formula	space group	case	functional	energy relative to the unstrained structure [meV/atom]	average in-plane stress (tensile positive) [GPa]
AlPS4	#23	+0.8% biaxial strain in the (001) plane	rev-vdW-DF2	0.510	0.468